First-principles data

formula, symmetry, case, functional, remark, softest optical mode frequency at q = 0 (negative if unstable) [1/cm]
TlSbF4, C2, "+2% biaxial strain in the (001) plane, other dimensions held", PBEsol, doubtful: it relaxed to a cell whose proportions differ from the given one's by over 8%, 39.47